Simulation summary

β-Si3N4(0001) with 6.0 NH2 and 6.0 NH per nm², F atom (bonded to Ti; one of 2 alike) of intact adsorbed TiF4, coverage 0.67 per nm² by HSE06 ΔSCF on r2SCAN+rVV10 geometries (remark: not checked against measurements) -> F 1s binding energy shift relative to F bonded to Ti in gas-phase TiF4 -4.10 eV
clean m-HfO2(-111), F atom (bonded to C, and to Hf of the surface) of intact adsorbed CF4, coverage = 0.76/nm2 by r2SCAN ΔSCF on r2SCAN+rVV10 geometries (remark: not checked against measurements) -> F 1s binding energy shift relative to F bonded to C in gas-phase CF4 -0.53 eV, initial-state component of the F 1s binding energy shift with respect to F bound to C in gaseous CF4 1.10 eV, F 1s BE shift due to final-state effects, referenced to F bound to C in CF4 vapor -1.63 eV
NiAl(110) (clean surface), F atom (bonded to Ta, and to Al of the surface; one of 2 alike) of intact adsorbed TaF5, coverage = 1.08/nm2 by r2SCAN ΔSCF on r2SCAN+rVV10 geometries (remark: not checked against measurements) -> shift in fluorine 1s binding energy, referred to the vacuum level by adding the adsorbate-free surface's work function, from that of Ta-bonded F lying 1.88 Å from its heavy neighbor in TaF5 vapor -2.70 eV, initial-state part of the F 1s shift (relative to F bonded to Ta in gaseous TaF5, 1.88 Å from its heavy neighbour, after adding the adsorbate-free surface's work function) -0.13 eV, final-state (screening) part of the F 1s shift (relative to F bonded to Ta in gaseous TaF5, 1.88 Å from its heavy neighbour, after adding the adsorbate-free surface's work function) -2.57 eV
pristine C54 TiSi2(001), F atom (bonded to Mo) of intact adsorbed MoF6, coverage = 0.64/nm2 by PBEsol ΔSCF on r2SCAN+rVV10 geometries (remark: not checked against measurements; the thin slab distorts; the surface is metastable, as it has a lower form; partly dissociated, with a bond stretched by over 18%; at best metastable, as a reacted form is lower; a bond of the surface opens) -> F 1s CLS vs. Mo-bonded F in gas-phase MoF6 (WF of the adsorbate-free surface added) -5.57 eV
quartz (SiO2) (#154), fluorine-on-oxygen substitution, charge -1, atom: F with 1 Si at 1.72 Å, part of the defect by PBEsol ΔSCF on r2SCAN geometries (remark: such values missed their lab check, which had only other elements) -> F 1s BE shift referenced to the fluorine-on-oxygen defect with charge +1 -6.95 eV
bare Ru(0001) slab, F atom (bonded to W, and to Ru of the surface; F-W 1.99 Å, F-surface Ru 2.25 Å; one of 3 alike) of intact adsorbed WF6, coverage = 0.99/nm2 by r2SCAN ΔSCF on r2SCAN+rVV10 geometries (remark: not checked against measurements) -> F 1s CLS vs. W-bonded F in gas-phase WF6 (WF of the adsorbate-free surface added) -4.28 eV, F 1s BE shift, initial-state part (adsorbate-free surface WF added, reference: F bonded to W in gas-phase WF6) -1.38 eV, F 1s core-level shift minus its initial-state part, both relative to F bonded to W in gas-phase WF6 and with the adsorbate-free surface work function added -2.90 eV
amorphous InGaZnO4 with 6.9 OH per nm², F atom (bonded to C; one of 2 alike) of intact adsorbed CF2, coverage 0.86 per nm² by PBEsol ΔSCF on r2SCAN+rVV10 geometries (remark: not checked against measurements; one small patch, and a learned potential made the glass; the surface is metastable, as it has a lower form; a bond of the surface opens) -> F 1s binding energy shift relative to F bonded to C in gas-phase CF2 -4.23 eV
Mo(110) surface with a 1/2 ML (2×1) oxygen overlayer in threefold sites, F atom (bonded to Si; F-Si 1.61 Å) of intact adsorbed SiF4, coverage = 0.89/nm2 by RPBE ΔSCF on r2SCAN+rVV10 geometries (remark: not checked against measurements; partly dissociated, with a bond stretched by over 18%; at best metastable, as a reacted form is lower) -> F 1s CLS vs. Si-bonded F in gas-phase SiF4 (WF of the adsorbate-free surface added) -4.00 eV
bare Si(100), with buckled dimers (p(2×2)), F atom (bonded to S; one of 4 alike) of intact adsorbed SF4, coverage 0.85 per nm² by HSE06 ΔSCF on r2SCAN+rVV10 geometries (remark: not checked against measurements; at best metastable, as a reacted form is lower) -> F 1s core-level binding energy shift ΔEB referenced to F in the 1.66 Å F–S bond of the free SF4 molecule -3.14 eV
bare Cu(111) slab, F atom (bonded to Hf; one of 2 alike) of intact adsorbed HfF4, coverage = 1.14/nm2 by PBEsol ΔSCF on r2SCAN+rVV10 geometries (remark: not checked against measurements) -> F 1s CLS vs. Hf-bonded F in gas-phase HfF4 (WF of the adsorbate-free surface added) -2.98 eV
bare Ir(111) slab, F atom (bonded to Ir of the surface) of the adsorbed product of the step MoF6 → MoF5* + F*, coverage = 0.98/nm2 by PBEsol ΔSCF on r2SCAN+rVV10 geometries (remark: not checked against measurements; the product may have lower forms) -> F 1s CLS vs. Mo-bonded F in gas-phase MoF6 (WF of the adsorbate-free surface added) -5.54 eV
Ge, fluorine interstitial, at the measured lattice, charge +1, atom: F with 2 Ge at 1.90 Å, part of the defect by PBEsol ΔSCF on r2SCAN geometries (remark: such values missed their lab check, which had only other elements; one k-point can split like atoms by about 0.3 eV) -> F 1s BE shift referenced to the F_i defect with charge -1 3.54 eV
bixbyite In2O3 (Ia-3), C on O's site next to F on O's site, charge +1, atom: F with 4 In at 2.17 to 2.57 Å and 3 O at 2.73 to 2.80 Å, part of the defect by PBEsol ΔSCF on r2SCAN geometries (remark: such values missed their lab check, which had only other elements) -> F 1s BE shift referenced to the fluorine-on-oxygen defect with charge +1 -0.53 eV
amorphous Al2O3 with 7.2 F per nm², F atom (bonded to Mo; F-Mo 1.82 Å; one of 4 alike) of intact adsorbed MoF6, coverage 0.90 per nm² by r2SCAN ΔSCF on r2SCAN+rVV10 geometries (remark: not checked against measurements; one small patch, and a learned potential made the glass; the surface is metastable, as it has a lower form; at best metastable, as a reacted form is lower; less sure, as electrons probably drifted into a level that the hole pulls down) -> F 1s binding energy shift relative to F bonded to Mo in gas-phase MoF6 -0.05 eV, F 1s BE shift due to final-state effects, referenced to F bound to Mo in MoF6 vapor -1.38 eV
clean CoSi2(111) with the surface stacking sequence Si/Co/Si, F atom (in BF2; bonded to B; one of 2 alike) of reacted BF3 (split into BF2 (on Co) and F (on Si)), coverage = 0.91/nm2 by RPBE ΔSCF on r2SCAN+rVV10 geometries (remark: not checked against measurements; other products may be lower) -> F 1s CLS vs. B-bonded F in gas-phase BF3 (WF of the adsorbate-free surface added) -4.13 eV
bare Al(111), F atom (bonded to Al of the surface) of reacted WF6 (split into F5W (on Al) and F (on Al)), coverage 0.91 per nm² by RPBE ΔSCF on r2SCAN+rVV10 geometries (remark: not checked against measurements; other products may be lower) -> F 1s CLS vs. W-bonded F in gas-phase WF6 (WF of the adsorbate-free surface added) -5.56 eV
clean (010) face of orthorhombic NiSi (Pnma, shortest axis b), F atom (in F5W; bonded to W; F-W 1.89 Å) of reacted WF6 (split into F5W (on Si) and F (on Si)), coverage = 0.89/nm2 by r2SCAN ΔSCF on r2SCAN+rVV10 geometries (remark: not checked against measurements; the thin slab distorts; the surface is metastable, as it has a lower form; other products may be lower) -> F 1s CLS vs. W-bonded F in gas-phase WF6 (WF of the adsorbate-free surface added) -3.52 eV, F 1s BE shift, initial-state part (adsorbate-free surface WF added, reference: F bonded to W in gas-phase WF6) -0.59 eV, F 1s core-level shift minus its initial-state part, both relative to F bonded to W in gas-phase WF6 and with the adsorbate-free surface work function added -2.93 eV
GaN, vacancy-fluorine pair (V_Ga–F_i), charge -2, atom: F with 1 N at 1.47 Å, part of the defect by PBEsol ΔSCF on r2SCAN geometries (remark: such values missed their lab check, which had only other elements; less sure, as charge may have moved towards the hole) -> F 1s BE shift referenced to the fluorine-on-nitrogen defect with charge +2 -2.67 eV
clean, distorted cubic TaN(100) surface, F atom (in C4F2; bonded to C; one of 2 alike) of reacted hexafluorobutadiene (split into C4F2 (on N and Ta) and 4 × F (on Ta)), coverage = 0.65/nm2 by RPBE ΔSCF on r2SCAN+rVV10 geometries (remark: not checked against measurements; the thin slab distorts; the surface is metastable, as it has a lower form; the slab is probably too thin, so it may be 0.4 eV off; other products may be lower) -> shift in fluorine 1s binding energy, referred to the vacuum level by adding the adsorbate-free surface's work function, from that of C-bonded F lying 1.35 Å from its heavy neighbor in C4F6 vapor -3.89 eV
bare Co(0001) slab, F atom (bonded to 3 Co of the surface; one of 2 alike) of reacted XeF2 (split into Xe (with no bond to the surface) and 2 × F (on Co)), coverage = 1.19/nm2 by PBEsol ΔSCF on r2SCAN+rVV10 geometries (remark: not checked against measurements; other products may be lower) -> F 1s CLS vs. Xe-bonded F in gas-phase XeF2 (WF of the adsorbate-free surface added) -2.50 eV
TiN(100) (clean surface), F atom (in F2S, which has no bond to the surface; bonded to S; one of 2 alike) of reacted SF6 (split into F2S (with no bond to the surface) and 4 × F (on Ti)), coverage = 0.86/nm2 by r2SCAN ΔSCF on r2SCAN+rVV10 geometries (remark: not checked against measurements; other products may be lower; a charge-transfer final state, so the main line may lie higher) -> F 1s CLS vs. S-bonded F in gas-phase SF6 (WF of the adsorbate-free surface added) -6.07 eV, F 1s core-level shift minus its initial-state part, both relative to F bonded to S in gas-phase SF6 and with the adsorbate-free surface work function added -2.66 eV
bare Rh(111) slab, F atom (bonded to 3 Rh of the surface; one of 2 alike) of reacted F2 (split into 2 × F (on Rh)), coverage = 1.01/nm2 by RPBE ΔSCF on r2SCAN+rVV10 geometries (remark: not checked against measurements; other products may be lower) -> F 1s BE shift vs. F bound to F in F2(g), with the adsorbate-free surface's work function added -8.97 eV